Calculated properties

When Y2PdPt5 (Pbam) is calculated with r2SCAN, the formation energy from the elements is -1.03 eV atom⁻¹.
We ran r2SCAN on Fe4Ni15Sb (P4/mmm) and found that its formation energy from the elements is -0.11 eV atom⁻¹.
We ran r²SCAN+U on BaLaCuCmO5 (Cmmm) and found that its formation energy from the elements is -2.91 eV atom⁻¹.
We ran r2SCAN on BaAu (Cmcm) and found that its formation energy from the elements is -0.79 eV atom⁻¹.
We ran r²SCAN+rVV10 on C6H6N2O3 (P-1) and found that its formation energy from the elements is -0.41 eV atom⁻¹.
When Cs2Ag2ThSe4 (C2/m) is calculated with r²SCAN+rVV10, the formation energy from the elements is -1.33 eV atom⁻¹.
We ran r2SCAN on Ca4Pd4Sn3 (C2/c) and found that its formation energy from the elements is -0.83 eV atom⁻¹.
We ran r2SCAN on W2Al (P-3m1) and found that its formation energy from the elements is -0.03 eV atom⁻¹.
We ran r2SCAN on CaRh2GeSi (P4/nmm) and found that its formation energy from the elements is -0.89 eV atom⁻¹.
When PtC6N4H12Cl2 (P-1) is calculated with r²SCAN+rVV10, the formation energy from the elements is -0.13 eV atom⁻¹.
When Rh2GaSi (P4/mmm) is calculated with r2SCAN, the formation energy from the elements is -0.70 eV atom⁻¹.
We ran r2SCAN on Fe3Zn22 (C2/m) and found that its formation energy from the elements is 0.00 eV atom⁻¹.
We ran r2SCAN on Ba2YbCmO6 (Fm-3m) and found that its formation energy from the elements is -2.99 eV atom⁻¹.
We ran r2SCAN on Sc4TaIr5 (P4/mmm) and found that its formation energy from the elements is -0.96 eV atom⁻¹.
We ran r2SCAN on YIr3Al2 (P6/mmm) and found that its formation energy from the elements is -0.91 eV atom⁻¹.
When Rb2YF5 (Pnma) is calculated with r2SCAN, the formation energy from the elements is -3.75 eV atom⁻¹.
We ran r2SCAN on Pd5Zn2In (Pbam) and found that its formation energy from the elements is -0.52 eV atom⁻¹.
We ran r2SCAN on Pb2Cd(BO3)2 (C2/m) and found that its formation energy from the elements is -1.88 eV atom⁻¹.
When CaLaRh5As2 (P4/mmm) is calculated with r2SCAN, the formation energy from the elements is -0.74 eV atom⁻¹.
We ran r2SCAN on LaMgPd2 (Pmmn) and found that its formation energy from the elements is -0.74 eV atom⁻¹.
We ran r²SCAN+rVV10 on MnCr3Se8 (R-3m) and found that its formation energy from the elements is -0.66 eV atom⁻¹.
When Rb3Mn2SnF9 (P-3m1) is calculated with r²SCAN+U, the formation energy from the elements is -2.87 eV atom⁻¹.
When SrPdNpO6 (P-31c) is calculated with r2SCAN, the formation energy from the elements is -2.29 eV atom⁻¹.
When CaNi2In (Pmma) is calculated with r2SCAN, the formation energy from the elements is -0.29 eV atom⁻¹.
When TlMnGe2Cl8 (P-1) is calculated with r²SCAN+U+rVV10, the formation energy from the elements is -1.04 eV atom⁻¹.
When Li2RuTeO6 (Pnn2) is calculated with r2SCAN, the formation energy from the elements is -1.51 eV atom⁻¹.
When HfZrMnFe (F-43m) is calculated with r2SCAN, the formation energy from the elements is -0.03 eV atom⁻¹.
We ran r2SCAN on SrMgRh (Pnma) and found that its formation energy from the elements is -0.30 eV atom⁻¹.
When NaNbO3 (Pm-3m) is calculated with r2SCAN, the formation energy from the elements is -2.71 eV atom⁻¹. When NaNbO3 (orthorhombic, Pbcm) is measured, the formation enthalpy is -2.668 eV/atom (298 K).
When Sc4Co4Ge7 (I4/mmm) is calculated with r2SCAN, the formation energy from the elements is -0.56 eV atom⁻¹.
When Ag2PuO4 (Cmmm) is calculated with r²SCAN+U, the formation energy from the elements is -1.55 eV atom⁻¹.
When Y8P3Te3S (R-3m) is calculated with r²SCAN+rVV10, the formation energy from the elements is -1.72 eV atom⁻¹.